HfZrO4 in Pc, Ga on Hf's site next to a vacancy of O, polar orthorhombic phase, Hf and Zr in alternate (001) planes, charge 0, spin 1/2, on the O site with 2 Hf and 1 Zr at a mean 2.11 Å, about C1 symmetry, nucleus: Zr with 6 O at 2.01 to 2.19 Å, 3.98 Å from the atom with the most spin; r2SCAN on HSE06 geometries (remark: this charge is never the stable one; the isotropic part lacks core polarization; in a test radical the isotropic part was over 25% off the all-electron value); Zr-91 spin-dipolar hyperfine constant A$_{dip}$ (A∥ = A$_{iso}$ + 2A_dip) -2.94 MHz
monoclinic ZrO$_2$ in P2$_1$/c, Cl$_{\mathrm{O}}$-V$_{\mathrm{O}}$, charge 0, spin 1/2, on the O site with 3 Zr at a mean 2.09 Å and the O site with 3 Zr at a mean 2.09 Å, about C1 symmetry, nucleus: Zr with 6 O at 2.03 to 2.32 Å, 4.01 Å from the atom with the most spin; r2SCAN on HSE06 geometries (remark: hardly checked against measurements for such a metal; the orbital term is left out, and may be large; the isotropic part lacks core polarization; in a test radical the isotropic part was over 25% off the all-electron value); Zr-91 spin-dipolar hyperfine constant A$_{dip}$ (A∥ = A$_{iso}$ + 2A_dip) 1.46 MHz
ZrSiO4 in I41/amd, vacancy of O, charge +1, spin 1/2, about Cs symmetry, nucleus: Zr with 7 O at 2.03 to 2.27 Å, 3.78 Å from the atom with the most spin; DD-PBE0 on HSE06 geometries (remark: this charge is never the stable one; the isotropic part lacks core polarization); Zr-91 spin-dipolar hyperfine constant A$_{dip}$ (A∥ = A$_{iso}$ + 2A_dip) -4.06 MHz